DFT (r2SCAN) predicts that V_O near the Al2O3/Al0.25Ga0.75N(0001) interface (interface 2, Al0.25Ga0.75N (000-1) (N face)/amorphous Al2O3, d = 3.9 Å into the Al2O3, site bonded to 4 Al atoms) (remark: one site in one model; shallow levels aren't counted; a lower structure may be missing) has a stable charge state q for EF anywhere in the Al0.25Ga0.75N band gap of 2 e. hybrid DFT (HSE06) gives an N dangling bond (backed by three Ga) with added H near the interface of SiO2 on the polar faces of Al0.25Ga0.75N (1.1 Å from the SiO2/N-face Al0.25Ga0.75N(000-1) interface (interface 2), on the Al0.25Ga0.75N side) (remark: one site in one model; shallow levels aren't counted; a lower structure may be missing) a stable charge state q for EF anywhere in the Al0.25Ga0.75N band gap of 0.00 e.